## tetragonal Ru2IrSi3(101) [P4/mmm], t_film = 8.4 Å
HSEsol results
average DOS within approximately ±0.2 eV of the Fermi level: 0.304 states/eV per atom

## Ta3W2Mo, thin (100)-oriented layer, around 8 Å in thickness, indices relative to the ordered structure's axes
MS0 results
average DOS within approximately ±0.2 eV of the Fermi level: 0.883 states/eV per atom

## orthorhombic Hf3Zr2Mn(100) [Cmmm], t_film = 7.3 Å
r2SCAN meta-GGA results
average DOS within approximately ±0.2 eV of the Fermi level: 1.467 states/eV per atom

## monoclinic HfNb2MoC4(010) [C2/m], t_film = 7.9 Å
HSE06 hybrid DFT results
average DOS within approximately ±0.2 eV of the Fermi level: 0.335 states/eV per atom

## trigonal dititanium carbide(10-10) [P-3m1], t_film = 10.5 Å
vdW-DF3-opt2 results
average DOS within approximately ±0.2 eV of the Fermi level: 1.087 states/eV per atom

## tetragonal PuIr2Si2(100) [P4/nmm], t_film = 4.1 Å
GGA-PBEsol results
remark: not the ground state
average DOS within approximately ±0.2 eV of the Fermi level: 2.207 states/eV per atom
degree of spin polarisation around EF: 79.24 %

## RhNi3, thin (100)-oriented layer, thickness ≈ 8 Å, indexed as {0001} in the underlying hexagonal cell
HSE06 hybrid DFT results
average DOS within approximately ±0.2 eV of the Fermi level: 0.288 states/eV per atom
degree of spin polarisation around EF: -20.06 %
largest atomic spin magnetic moment: 1.100 μB

## Ta2C [P-31m], (10-10) surface, 10.9 Å film
r2SCAN meta-GGA results
average DOS within approximately ±0.2 eV of the Fermi level: 0.480 states/eV per atom

## orthorhombic BaBi5(100) [Immm], t_film = 5.1 Å
HSE06 hybrid DFT results
remark: doubtful
average DOS within approximately ±0.2 eV of the Fermi level: 0.307 states/eV per atom

## PdGa3, (100) film, about 8 Å thick, with Al for the outermost Ga
HSE06 hybrid DFT results
remark: doubtful
average DOS within approximately ±0.2 eV of the Fermi level: 0.329 states/eV per atom

## tetragonal Ir8Cu(110) [I4/mmm], t_film = 22.9 Å
GGA-PBEsol results
average DOS within approximately ±0.2 eV of the Fermi level: 1.201 states/eV per atom

## monoclinic Sr2IrGa2(010) [C2/m], t_film = 4.3 Å
GGA-PBEsol results
average DOS within approximately ±0.2 eV of the Fermi level: 0.757 states/eV per atom

## rhombohedral Ba2Pt(11-20) [R-3m], t_film = 13.5 Å
WC results
average DOS within approximately ±0.2 eV of the Fermi level: 0.625 states/eV per atom

## LaScAgGa, thin (110)-oriented layer, ~13 Å thick, outermost Ga replaced by Al
HSE06 hybrid DFT results
average DOS within approximately ±0.2 eV of the Fermi level: 0.572 states/eV per atom

## tetragonal Zr2PdGa(110) [P4/mmm], t_film = 4.3 Å
v2-sregTM results
average DOS within approximately ±0.2 eV of the Fermi level: 1.515 states/eV per atom

## trigonal RuIr(10-10) [P-3m1], t_film = 4.7 Å
GGA-PBEsol results
average DOS within approximately ±0.2 eV of the Fermi level: 1.084 states/eV per atom

## RhPt2Al3, (110) film, about 8 Å thick
GGA-PBEsol results
average DOS within approximately ±0.2 eV of the Fermi level: 0.366 states/eV per atom

## RuPtNi2 [P4/mmm]
r2SCAN meta-GGA results
average DOS within approximately ±0.2 eV of the Fermi level: 0.954 states/eV per atom

## HfAu5 [C2/m], (100) surface, 17.6 Å film
GGA-PBEsol results
remark: doubtful
average DOS within approximately ±0.2 eV of the Fermi level: 0.451 states/eV per atom

## tetragonal ordered In0.6Ga0.4Te(110) [I4/mmm], t_film = 12.1 Å
HSE06 hybrid DFT results
remark: doubtful: the k-mesh, or the interpolation on it, may be too coarse
average DOS within approximately ±0.2 eV of the Fermi level: 0.334 states/eV per atom

## SnTe [P63/mmc], (11-20) surface, 10.8 Å film
r2SCAN meta-GGA results
average DOS within approximately ±0.2 eV of the Fermi level: 0.150 states/eV per atom

## tetragonal Ti2TaMn(110) [P4/mmm], t_film = 8.4 Å
HSE06 hybrid DFT results
average DOS within approximately ±0.2 eV of the Fermi level: 0.637 states/eV per atom

## monoclinic Sn3TeSe3(100) [P2_1/m], t_film = 8.8 Å
r2SCAN meta-GGA results
average DOS within approximately ±0.2 eV of the Fermi level: 0.296 states/eV per atom

## Ti2InAl [P4/mmm], (110) surface, 8.1 Å film
v2-sregTM results
average DOS within approximately ±0.2 eV of the Fermi level: 1.035 states/eV per atom

## Mg4PdAl [I422], (100) surface, 16.8 Å film
DFT-LDA results
average DOS within approximately ±0.2 eV of the Fermi level: 0.450 states/eV per atom

## CrB-type LaGa(100), t_film = 8.9 Å
HSE06 hybrid DFT results
average DOS within approximately ±0.2 eV of the Fermi level: 0.722 states/eV per atom

## tetragonal PtZn3 [I4/mmm]
r²SCAN+SOC results
average DOS within approximately ±0.2 eV of the Fermi level: 0.268 states/eV per atom

## cubic MgScRhPd(110) [F-43m], t_film = 6.7 Å
vdW-DF3-opt1 results
average DOS within approximately ±0.2 eV of the Fermi level: 0.507 states/eV per atom

## tetragonal VCo2Ga3(110) [P4/mmm], t_film = 7.9 Å
SOGGA results
average DOS within approximately ±0.2 eV of the Fermi level: 0.820 states/eV per atom

## hexagonal YSc2Al6(10-10) [P6/mmm], t_film = 6.7 Å
SG4 results
remark: doubtful
average DOS within approximately ±0.2 eV of the Fermi level: 0.698 states/eV per atom

## orthorhombic Zr4Co(110) [Ibam], t_film = 10.9 Å
r2SCAN meta-GGA results
average DOS within approximately ±0.2 eV of the Fermi level: 0.988 states/eV per atom

## Mg3Ga2Al, thin (010)-oriented layer, t_film ≈ 7 Å, surface ∥ parent {001}_tet
GGA-PBEsol results
average DOS within approximately ±0.2 eV of the Fermi level: 0.428 states/eV per atom